Crystal  Space group  Case  Method  Remark  Result
CdZnSSe  Pmc21  +2.4% uniaxial strain along [010]  MACE-MPA-0 (machine-learned potential)  -  atomic volume 25.1 A^3/atom
CuAu-ordered In0.5Ga0.5Sb  -  under uniaxial strain of -2% in the [110] direction  PET-OMat-S (machine-learned potential)  without LO-TO splitting  highest optical phonon frequency at Γ 193 cm⁻¹
Ti3WIrCu5  Amm2, #38  at a pressure of 6 GPa  WC  -  DOS within ~0.2 eV of EF 0.682 states/eV per atom
NbWCo4  F-43m, #216  -  r2SCAN meta-GGA  -  net magnetic moment μ 1.12 μ_B/atom